DFT results

## CaZn3O4 in I-42m
r2SCAN results
calculated VBM–CBM gap: 1.92 eV

## Ba2ZrTiO6 in P4mm, -3% biaxial strain in the (001) plane
PBEsol results
V/N: 13.3 Å³ per atom